First-principles data

amorphous Al2O3 with 7.2 OH per nm², surface Al atom (bonded to 4 O, and to N of the adsorbate; 1.8 Å below the adsorbate-free surface's top heavy atom) beside intact adsorbed Hf(NEtMe)4, coverage 0.45 per nm²; r²SCAN+rVV10 (remark: one small patch, and a learned potential made the glass; the surface is metastable, as it has a lower form; at best metastable, as a reacted form is lower); shortest Al-O bond distance: 1.82 Å; longest Al–O bond: 1.97 Å; surface–adsorbate Al–N bond length: 1.97 Å